First-principles data

Compound & Symmetry & Case & Theory & Remark & Result \\
\hline
In2Ni5Co & I4/mmm & - & HSE06 & - & net magnetic moment μ 0.50 Bohr magnetons per atom \\
SnHgCu2S4 & Pmn2_1 & (010) slab, 13.4 Å film & r²SCAN & - & work function Φ 5.31 eV \\
Al2GaInP2Sb2 & Cm & (010) slab, 6.2 Å film & HSE06@PBE & - & computed lowest direct bandgap 1.352 eV \\
Ga2In3PAs4 & Cm & (010) slab, 6.2 Å film & r²SCAN & - & ionization energy 5.24 eV \\
NiCo2Rh & P4mm & - & PBEsol & - & elastic stiffness coefficient c12 117.0 GPa; elastic stiffness coefficient c13 186.9 GPa; elastic stiffness coefficient c33 328.2 GPa; elastic stiffness coefficient c44 163.8 GPa; maximum local spin moment 1.778 Bohr magnetons; Hill-averaged Poisson ratio 0.283 \\
germanous oxide & Imm2 & freestanding sheet, 2 layers & HSE06 & - & conduction-band effective mass 3.58 m₀ \\
delafossite CuAlO2 & R-3m & Ir substituting for Al, 1 in 7 & r²SCAN+D3(BJ) & - & substitution energy E_sub 7.15 eV \\
In3Ti & I4/mmm & neutral Ti vacancy, 36-atom cell, Ti-rich & HSE06 & doubtful: it includes the strain energy of another functional's geometry & energy of formation 0.85 eV \\
AgSrBa2 & Pnma & (100) slab, 8.5 Å film & LDA & doubtful: it includes the strain energy of another functional's geometry & surface formation energy 0.47 J/m² \\
Pt3RhCa2Si4 & P-4m2 & - & SCAN+rVV10 & - & density of states within about 0.4 eV of the Fermi energy 0.378 states/eV per atom \\
CoNbTe2 & P3m1 & freestanding sheet, 1 layer & r²SCAN+D3(BJ) & - & ⟨dNN⟩ 2.496 angstrom; out-of-plane distance between the outermost atoms 3.679 angstrom; a-axis length 3.993 angstrom \\
NbTiSe4 & C2/m & - & GFN1-xTB (tight binding) & - & density of states within about 0.4 eV of the Fermi energy 1.328 states/eV per atom \\
CuAgRuO4 & Imma & neutral Ag on the Ru site, 28-atom cell & PBEsol+DMFT & - & largest local d moment surviving at long times in the paramagnet 1.384 Bohr magnetons; maximum short-time (τ = 0) d-shell moment 2.083 Bohr magnetons \\
Al2PtCo2IrTi2 & P-4m2 & Fe replacing Co (site 2 of 2), 25% Fe & PBEsol+DMFT & - & largest local d moment surviving at long times in the paramagnet 0.960 Bohr magnetons; maximum short-time (τ = 0) d-shell moment 1.889 Bohr magnetons \\
CdTlSbCl6 & P312 & (11-20) slab, 10.2 Å film & HSEsol & - & computed Eg 4.11 eV \\
BiLuO4 & P2/c & - & r²SCAN & doubtful: it includes the strain energy of another functional's geometry & ΔEf -2.21 eV/atom \\
Cd2SnPbPAs3 & P1 & - & HSE06 & - & mixing enthalpy with respect to C2 Cd2Sn2PAs3 and C2 Cd2Pb2PAs3 1.784 meV/atom \\
Ni2CoFe3Ge3 & Amm2 & - & PBEsol & - & atomic volume 12.1 Å3/atom \\
Hf3Sn2S2Se8 & P-3m1 & neutral Se vacancy (site 4 of 4), 45-atom cell & r²SCAN+D3(BJ) & - & mean radial shift ⟨Δr⟩ of the defect's first neighbours (negative if inward) 0.349 angstrom; max. displacement of host atoms 0.367 angstrom \\
Ga2TeSe4 & C2/m & - & PET-OMAD-S+D3(BJ) (machine-learned potential) & - & ΔEf -0.39 eV/atom \\
CaMg4Rh & Pmma & Cd substituting for Mg (6-fold site), 1 in 16 & rVV10 & - & density of states within about 0.4 eV of the Fermi energy 0.533 states/eV per atom \\
Mn6Co5Ni & Immm & (001) surface, 6.0 Å film & r²SCAN+rVV10 & - & surface formation energy 2.75 J/m² \\
Li3SbO4 & P2/c & (010) surface, 12.2 Å film & r²SCAN & - & conduction band minimum below the vacuum level 4.18 eV \\
CdZn4O5 & I-4 & - & r²SCAN+D4 & - & conduction-band effective mass 0.14 m₀ \\